First-principles data

SnPSe2 (P21/m) by HSE06 → theoretical E$_{g}$ 0.00 eV
cesium metaarsenite (P3$_{1}$21) by LDA → theoretical E$_{g}$ (direct) 1.684 eV